{"compound": "TbRhSi3", "space_group": "I4mm", "system": "+0.75% biaxial strain parallel to (001)", "method": "GGA-PBE", "net magnetization [μB per atom]": 1.16}
{"compound": "Li3FeN2", "space_group": "Ibam", "system": "at 8 GPa", "method": "GGA-PBEsol", "net magnetization [μB per atom]": 0.06}
{"compound": "Pt2NiCu3", "space_group": "P-3m1", "system": "+2% equibiaxial strain in (0001), other strain components zero", "method": "GGA-PBE", "net magnetization [μB per atom]": 0.16}
{"compound": "CdMnSeTe", "space_group": "Cm", "system": "-1.5% uniaxial strain along [100]", "method": "GGA-PBEsol", "net magnetization [μB per atom]": 0.00}
{"compound": "Ba3Mn2O5F2", "space_group": "I4/mmm", "method": "PBE+U", "net magnetization [μB per atom]": 0.67}
{"compound": "FeCoPd", "space_group": "Imm2", "method": "LDA (VWN)", "net magnetization [μB per atom]": 1.56}
{"compound": "RuCoNi2", "space_group": "F-43m", "method": "GGA-PBE", "net magnetization [μB per atom]": 0.93}
{"compound": "PdPtNi2", "space_group": "Cmmm", "method": "LDA (VWN)", "net magnetization [μB per atom]": 0.43}